| compound | symmetry | system | functional | remark | result |
|---|---|---|---|---|---|
| La3MgAlS7 | P63 | interstitial H | r²SCAN with HSE06 band edges | further charges may be stable | transition level above valence band (+1/-1) 1.93 eV; transition level below conduction band (+1/-1) 1.44 eV |
| 4H-SiC | - | C-site Zn, Wyck. 2b, frac. coords. 1/3 2/3 0.44 | r²SCAN with HSE06 band edges | further charges may be stable | transition level above valence band (+4/+3) 0.26 eV; transition level below conduction band (+4/+3) 2.88 eV; transition level above valence band (+3/+2) 0.64 eV; transition level below conduction band (+3/+2) 2.51 eV; transition level above valence band (+2/+1) 1.00 eV; transition level below conduction band (+2/+1) 2.14 eV |